Calculated properties

Q: What does HSE06 give for Zn₄Sn₃SiP₈ in C2, monoclinic (-1.2% equibiaxial strain in (001))?
A: The longest distance from Sn to its first shell of neighbours is 2.510 Å and the strain normal to the (001) plane is 0.733 %.

Q: What does r²SCAN give for MnPtTe in R3m, rhombohedral (uniaxial [1-100] strain of -1.5%, laterally clamped)?
A: The mean distance to the nearest neighbour is 2.706 Å, the shortest distance from Pt to its first shell of neighbours is 2.706 Å and the longest distance from Pt to its first shell of neighbours is 2.736 Å.